{"compound": "TbInZrS5 (terbium indium zirconium sulfide)", "space_group": "Pnma", "method": "r²SCAN+rVV10", "density [g/cm3]": 4.53, "signed distance to the hull of all other phases (positive above) [meV per atom]": 114}
{"compound": "Y2CoSe (yttrium cobalt selenide)", "space_group": "Cmcm", "system": "(010)-oriented surface", "method": "r²SCAN", "E_vac − EF [eV]": 3.21}
{"compound": "La2HfO5", "space_group": "Pnma", "method": "HSE06", "theoretical direct gap Eg^dir [eV]": 5.61, "theoretical SOC-corrected band gap [eV]": 5.56}
{"compound": "Cd3Be2O5", "space_group": "Cmc21", "method": "r²SCAN", "formation enthalpy [eV per atom]": -1.85}
{"compound": "Al3Sn2F17 (aluminum tin fluoride)", "space_group": "C2/m", "method": "r²SCAN", "remark": "the crystal is unstable", "energy cost of F2 loss [eV per molecule]": 3.93}
{"compound": "K2Mn3AlGe4 (potassium manganese aluminum germanide)", "space_group": "P4/nmm", "method": "r²SCAN", "cell volume per atom [Å³ per atom]": 21.1}
{"compound": "NiFeAl2S5", "space_group": "Pnma", "method": "r²SCAN+rVV10", "density [g/cm3]": 3.29, "signed distance to the hull of all other phases (positive above) [meV per atom]": 42, "E_coh per atom [eV per atom]": 4.53}
{"compound": "Cu2GeSiO6", "space_group": "Pmmn", "method": "r²SCAN+U", "cell volume per atom [Å³ per atom]": 11.9}
{"compound": "HfS2 (hafnium sulfide)", "space_group": "P63/mmc", "method": "r²SCAN+rVV10", "B0 [GPa]": 43, "lab value": "HfS2 (P-3m1): bulk modulus = 31.9 GPa"}
{"compound": "SnMo2O7 (tin molybdenum oxide)", "space_group": "C2/c", "method": "r²SCAN+rVV10", "remark": "the magnetic order is undecided", "total magnetic moment per atom [μB per atom]": 0.02}
{"compound": "LiB2C5N", "space_group": "Imm2", "method": "r²SCAN", "shear modulus μ [GPa]": 89, "Young's modulus [GPa]": 217}
{"compound": "V2Cr3Si", "space_group": "P-3m1", "method": "r²SCAN", "total magnetic moment per atom [μB per atom]": 0.00}
{"compound": "Sr3MnO4 (strontium manganese oxide)", "space_group": "Pca21", "method": "HSE06", "theoretical direct gap Eg^dir [eV]": 2.86}
{"compound": "IrTa2O7 (iridium tantalum oxide)", "space_group": "P21/c", "method": "r²SCAN+rVV10", "density [g/cm3]": 9.74, "signed distance to the hull of all other phases (positive above) [meV per atom]": 21, "E_coh per atom [eV per atom]": 6.89, "total DOS at the Fermi energy [per eV per atom]": 0.17}
{"compound": "CuAuCdO (copper gold cadmium oxide)", "space_group": "P4/nmm", "method": "r²SCAN", "cell volume per atom [Å³ per atom]": 13.9}
{"compound": "Co2NiB2", "space_group": "Cmmm", "system": "(101) surface", "method": "r²SCAN", "E_vac − EF [eV]": 5.12}